{"formula": "H/Si(110) surface, H-covered everywhere but the reaction site", "case": "reaction SiHCl3(g) → SiHCl2* + Cl* (dissociative adsorption) at two top atoms that surface each other across a trough (bare Si and bare Si), 1.25 nm² cell", "xc": "r²SCAN+rVV10", "d(Si–Si) at the TS (bond formed) [Å]": 3.36, "TS distance between the Cl and Si atoms that become bonded [Å]": 2.47, "transition-state interatomic distance of the Si–Cl bond broken in the reaction [Å]": 2.15, "lower bound on the size of the imaginary frequency along the reaction coordinate at the TS [cm^-1]": 53}